Simulation summary

With RPBE on rescaled rev-vdW-DF2 geometries, we obtain for substitutional N at the Mo site 2.4 Å below the Si-terminated (10-11) surface of hexagonal MoSi2 (relaxed N position: off-site) (remark: the same calculation in rev-vdW-DF2 missed its lab check on pure metals; metastable, as the impurity lies lower away from the site) a substitutional impurity formation energy (μ_N set by gaseous NH3 minus 3/2 H2, μ_Mo by bulk solid Mo) of 3.53 eV and a ΔE_seg (this site minus the equivalent site at 4.6 Å depth) of -1.27 eV.

With r²SCAN, we obtain for a molecule of O2 occupying an interstice in an amorphous oxide of Ga and Zn in the atomic ratio 1:1 (site beside a cavity, triplet O2 when q = 0, metal-bonded through only one O, O–Zn bond length 2.39 Å) (remark: a learned potential made the glass; not checked against measurements, and a related check on crystals missed; one site in one model) a (0/-2) charge transition level below the CBM of 0.58 eV, a (0/-1) charge transition level below the CBM of 0.91 eV and a (-1/-2) charge transition level below the CBM of 0.25 eV.

Calculations on a Si vacancy near the interface of HfO2 on Si(001) (4.6 Å into the Si from interface 1, the upper (001) face of Si against HfO2, at a site bonded to 4 Si) with HISS (remark: one site in one model; shallow levels aren't counted; the defect moves or rebonds away from this site) yield an equilibrium trap charge state with EF at Ev of Si of 0.00 e and a stable charge state with the Fermi level at the conduction band minimum of Si of -1 e.

With optB88-vdW on rev-vdW-DF2 geometries, we obtain for an ordered monolayer of the thiol C4H10S (R-SH → RS* + ½ H2, R = butyl) on bare Au(111) (5.49 molecules per nm², 2 per cell) (remark: not checked against measurements; without the metal adatoms that real thiolates bind; without the herringbone reconstruction) a per-molecule reaction energy ΔEr (from the uncoated surface and gaseous reactant, ΔEr < 0 favorable) of -0.78 eV.

With r2SCAN+rVV10, we obtain for an inhibitor layer of 1,2,4-triazole (bound by triazole + OH* → C2H2N3* + H2O) on amorphous SiO2 with 4.1 OH per nm² (1.45 nm² cell) (remark: this method missed its lab check on layers' densities and losses; one patch of a glass that a learned potential made; the slab has a lower form; this layer may not form) a ΔE per molecule added, θ = 0 → 0.7 nm⁻² of 0.08 eV, a ΔE per molecule added, θ = 0.7 → 1.4 nm⁻² of 0.65 eV, a ΔE per molecule added, θ = 1.4 → 2.1 nm⁻² of 0.34 eV and a ΔE per molecule added, θ = 2.1 → 2.8 nm⁻² of 0.67 eV.

With r²SCAN, we obtain for a Ga atom (bonded to 4 O; to 5 O without the defect; 2.03 Å from the defect) at an O vacancy (charge 0; the missing O was bonded to 3 In and 1 Ga; nearest metals In at 2.0 Å, Ga at 2.0 Å, In at 2.2 Å, In at 2.5 Å and Zn at 3.5 Å) in reduced-density amorphous InGaZnO4 (ρ = 4.75 g cm⁻³) (remark: such values missed their lab check; a learned potential made the glass) a ⁷¹Ga quadrupole coupling constant (C_Q) of 11.3 MHz and an asymmetry parameter of the nuclear quadrupole interaction of 0.54.

With r2SCAN + a Boltzmann size-effect model, we obtain for rock-salt hafnium mononitride (monocrystalline with (001) top facet, current flow in the plane of that facet and normal to [110], zero surface specularity) (remark: not checked against measurements; its bulk resistivity comes from a calculation that missed its lab check) an electrical resistivity at T = 295 K for a square cross-section interconnect line with 5 nm width of 28.2 μΩ·cm, an electrical resistivity at T = 295 K for a square cross-section interconnect line with 10 nm width of 21.4 μΩ·cm and an electrical resistivity at T = 295 K for a square cross-section interconnect line with 20 nm width of 18.2 μΩ·cm.

Calculations on the reaction BuSH → SBu* + H* (by S-H scission, opening one of the surface's Si-Ge bonds; BuSH = butanethiol) on H-terminated Si0.5Ge0.5(100)-(2×1) (one H per dimer atom) (1.22 nm² periodic slab model) with ωB97M-V//r2SCAN+rVV10 (remark: r2SCAN+rVV10 missed its lab check on barriers; a higher saddle may lie on the way; one random arrangement of the alloy; the saddle covers only part of the step) yield an ETS − EIS, with the adsorbed state as initial state (IS) of 1.28 eV and an energy of the transition state with respect to the separated reactants of 0.80 eV.